Q: What does HSE06+SOC give for Si/Si0.5Ge0.5 on Si0.5Ge0.5(001)?
A: The conduction-band edge of the second layer above that of the first layer is 0.440 eV, the valence-band edge of the first layer above that of the second layer is -0.264 eV, the calculated bandgap of the first layer is 0.793 eV and the calculated bandgap of the second layer is 0.968 eV.
In experiments on the interface of Si with Si0.5Ge0.5, the conduction band offset is 30 meV (Si0.5Ge0.5's edge is the higher, film, strained, on unstrained Si (y = 0), error 60 meV, in situ x-ray photoemission) and the valence band offset is 240 meV (Si0.5Ge0.5's edge is the higher, film, strained, on Si0.75Ge0.25 buffer, error 60 meV, in situ x-ray photoemission).

Task: estimate the r²SCAN result for a Ni$_2$In$_3$/diamond(111) Schottky contact.
Answer: interfacial energy σ 3.92 J m⁻²

Q: What does HSE06 give for B replacing Si at the interface between C49-TiSi$_2$(131) and Si(111) (impurity sheet density 1.3×10¹⁴ cm⁻²) (remark: another sort of site lies lower; an idealized interface; the same calculation in r2SCAN failed its lab check)?
A: The Schottky barrier height for electrons, φ$_{Bn}$ is 0.94 eV and the φ$_B$,p is 0.21 eV.

Q: What does r2SCAN+rVV10 with HSE06 band edges give for CuS$_2$(100) (Pa-3) deposited on SrBi$_2$Ta$_2$O$_9$(100) (Cmc2$_1$) (remark: this method failed a lab check: a barrier's change between two metals on one substrate)?
A: The electron injection barrier is 1.00 eV and the hole injection barrier is 2.73 eV.

Q: What does r2SCAN+rVV10 give for BaZrO$_3$(100) (Pm-3m) on Ru(10-10) (P6$_3$/mmc) (remark: it rests on a soft mode; an idealized interface; this method failed its lab check)?
A: The inverse interface capacitance with both electronic and lattice screening is 0.7 m²/F and the excess equivalent oxide thickness Δt$_{eq}$ with ions relaxed in the field is 0.2 Å.

Task: estimate the r2SCAN with HSE06 band edges result for the interface between VW and amorphous ZrO$_2$ (remark: a learned potential made the glass; doubtful).
Answer: hole injection barrier 4.008 eV

Task: estimate the HSE06+SOC result for the Ge/MgTe$_{0.0625}$S$_{0.9375}$ interface on Ge(110).
Answer: valence-band edge of the first layer above that of the second layer 2.457 eV, calculated bandgap of the first layer 0.716 eV and calculated bandgap of the second layer 3.636 eV

Q: What does r2SCAN+rVV10 give for AlF$_3$(01-12) (R-3c) on Ta(110) (Im-3m) (remark: this method missed its lab check)?
A: The clamped-ion relative permittivity of the film in the thickness direction is 1.98.

Q: What does r2SCAN+rVV10 give for Ni$_2$Si(001) (Pnma) on FeSi(110) (P2$_1$3) (remark: this method failed a lab check: work of separation)?
A: The work of interfacial separation is 4.20 J m⁻².

Q: What does r²SCAN give for a Sc/InGaAs$_2$(001) Schottky contact?
A: The interfacial energy σ is -3.18 J m⁻².

Q: What does r2SCAN+rVV10 with HSE06 band edges give for WSeS/In2Se3-oct bilayer?
A: The conduction-band edge of the top layer above that of the bottom layer is 1.266 eV.

Task: estimate the r2SCAN+rVV10 result for LaAlO$_3$(01-12) (R-3c) on Ta(100) (Im-3m) (remark: this method missed its lab check).
Answer: clamped-ion relative permittivity of the film in the thickness direction 4.44

Q: What does r2SCAN+rVV10 give for Cu$_3$Sn(001) (Pmmn) on MgBe$_2$N$_2$(10-11) (P-3m1)?
A: The shortest interatomic distance across the interface is 2.32 Å and the dipole potential step across the interface is 1.55 eV.

Q: What does HSE06 give for tellurium substitution for arsenic at the NiAl(001)/GaAs(001) interface (impurity sheet density 1.56×10¹⁴ cm⁻²) (remark: the reference site may not be converged; a lone dopant may differ; an idealized interface; the same calculation in r2SCAN failed its lab check on Si and Ge)?
A: The energy to transfer the dopant from the GaAs interior to the interface is -1.25 eV.

Task: estimate the r2SCAN with HSE06 band edges result for a NiSi/InGaP$_2$(110) Schottky contact (remark: this method failed a lab check: a barrier's change between two contacts on one III–V crystal; this method failed a lab check: a barrier's change between two nitrides or other such compounds on Si or Ge).
Answer: electron injection barrier 0.75 eV and hole injection barrier 0.99 eV

Q: What does r2SCAN+rVV10 give for Ta$_2$C(01-11) (P-3m1) on AgAlO$_2$(10-10) (P6$_3$/mmc) (remark: this method failed a lab check: work of separation)?
A: The work of interfacial separation is 2.06 J m⁻².

Q: What does r2SCAN+rVV10 with HSE06 band edges give for a Ti(0001)/SrHfO$_3$(001) stack?
A: The electron injection barrier is 0.97 eV.

Task: estimate the r²SCAN result for ErS on 6H-SiC(000-1).
Answer: interfacial energy σ 1.43 J m⁻²

Q: What does r2SCAN+rVV10 give for Gd$_2$BiO$_2$(103) (I4/mmm) on SrS$_2$(112) (I4/mcm) (remark: this method failed a lab check: work of separation)?
A: The work of interfacial separation is 1.09 J m⁻².

Task: estimate the r2SCAN+rVV10 result for AcH$_2$(110) (Fm-3m) on Ca$_2$SnO$_4$(010) (Pbam).
Answer: shortest interatomic distance across the interface 1.96 Å and dipole potential step across the interface -2.51 eV

Q: What does r2SCAN+rVV10 give for a Mo(110)/rock salt-structured TaN(001) stack?
A: The wetting angle θ is 83 degrees and the interlayer distance at the interface is 2.10 Å.

Q: What does r2SCAN with HSE06 band edges give for a RhSn$_2$/Si(111) Schottky contact (remark: this method failed its lab check)?
A: The electron injection barrier is 0.64 eV and the hole injection barrier is 0.48 eV.

Q: What does r2SCAN+rVV10 give for C2/m As2Te3(100) on R-3c GaF3(0001)?
A: The work of interfacial separation is 0.24 J m⁻², the shortest interatomic distance across the interface is 2.66 Å and the dipole potential step across the interface is -2.44 eV.

Task: estimate the r2SCAN+rVV10 result for CsICl$_2$(01-12) (R-3m) on CaTa$_4$O$_{11}$(10-12) (P6$_3$22).
Answer: work of interfacial separation 0.46 J m⁻², shortest interatomic distance across the interface 2.63 Å and dipole potential step across the interface -0.30 eV